Simulation summary

r2SCAN+rVV10 with HSE06 band edges predicts that Fm-3m Xe(100) on F-43m GaAs(100), fit 2 has a hole barrier from Xe into GaAs of -3.37 eV and an electron barrier from GaAs into Xe of 2.29 eV.
r2SCAN+rVV10 with HSE06 band edges predicts that I4/mmm Ba2SnO4(001) on P4/nmm CaHI(001), fit 2 has a hole barrier from Ba2SnO4 into CaHI of 1.62 eV and an electron barrier from CaHI into Ba2SnO4 of 2.12 eV.
r2SCAN+rVV10 with HSE06 band edges predicts that Fm-3m Li2O(111) on Pnma CaSc2O4(100) has a hole barrier from Li2O into CaSc2O4 of -0.703 eV and an electron barrier from CaSc2O4 into Li2O of 0.768 eV.
r2SCAN+rVV10 with HSE06 band edges predicts that Pna21 BiInO3(100) on I-42d AgInS2(110) has a hole barrier from BiInO3 into AgInS2 of -0.981 eV and an electron barrier from AgInS2 into BiInO3 of 1.40 eV.